formula & symmetry & method & result & measured \\
\hline
Pt$_{2}$Sc$_{2}$O$_{7}$ & Fd$\bar{3}$m & r²SCAN & density ρ 8.20 g cm⁻³; formation energy ΔE$_{cp}$ relative to the most competing phases -57 meV per atom; cohesive energy 5.72 eV per atom & - \\
zinc-blende MgS & - & r2SCAN+rVV10 & density ρ 2.08 g cm⁻³; formation energy ΔE$_{cp}$ relative to the most competing phases 58 meV per atom; cohesive energy 4.09 eV per atom & MgS (Fm-3m): density = 2.68 g/cm³ (pycnometry), cohesive energy = 185 kcal/mol (six-coordinate structure) \\
Pr$_{2}$PdO$_{4}$ & I4/mmm & r²SCAN & density ρ 7.40 g cm⁻³; formation energy ΔE$_{cp}$ relative to the most competing phases 49 meV per atom & - \\
Nd$_{7}$Pt$_{3}$ & P6$_{3}$mc & r²SCAN & density ρ 9.14 g cm⁻³; formation energy ΔE$_{cp}$ relative to the most competing phases -4 meV per atom; DOS at E$_{F}$ 1.09 per eV per atom & - \\
Sb$_{3}$TeS$_{2}$ & P$\bar{3}$m1 & r2SCAN+rVV10 & density ρ 5.56 g cm⁻³; formation energy ΔE$_{cp}$ relative to the most competing phases 48 meV per atom; cohesive energy 3.01 eV per atom; DOS at E$_{F}$ 0.03 per eV per atom & - \\
CuMg$_{2}$AlSe$_{4}$ & I$\bar{4}$2m & r2SCAN+rVV10 & density ρ 4.00 g cm⁻³; formation energy ΔE$_{cp}$ relative to the most competing phases 29 meV per atom; cohesive energy 3.87 eV per atom & - \\
Ba4Ta25O40 & P2/m & r²SCAN & density ρ 10.61 g cm⁻³; formation energy ΔE$_{cp}$ relative to the most competing phases 28 meV per atom; cohesive energy 7.37 eV per atom; DOS at E$_{F}$ 0.15 per eV per atom & - \\
MgPd$_{2}$Sn$_{2}$ & Pmmn & r²SCAN & density ρ 8.01 g cm⁻³; formation energy ΔE$_{cp}$ relative to the most competing phases -5 meV per atom; cohesive energy 3.84 eV per atom; DOS at E$_{F}$ 0.29 per eV per atom & - \\
ordered ZnTe$_{0.5}$S$_{0.5}$ & I$\bar{4}$2d & r²SCAN & density ρ 5.09 g cm⁻³; formation energy ΔE$_{cp}$ relative to the most competing phases 39 meV per atom; cohesive energy 2.78 eV per atom & - \\
Ti$_{2}$V$_{2}$O$_{7}$ & C2/m & r2SCAN+U & density ρ 3.86 g cm⁻³; formation energy ΔE$_{cp}$ relative to the most competing phases 89 meV per atom & - \\
Mg$_{2}$In$_{2}$TeS$_{4}$ & P$\bar{3}$m1 & HSE06+D3 & density ρ 4.24 g cm⁻³; formation energy ΔE$_{cp}$ relative to the most competing phases 124 meV per atom & - \\
scheelite-type YVO$_{4}$ & - & r²SCAN & density ρ 4.78 g cm⁻³; formation energy ΔE$_{cp}$ relative to the most competing phases 24 meV per atom; cohesive energy 6.63 eV per atom & YVO4 (zircon, I41/amd): density = 4.23 g/cm³ (single crystal) \\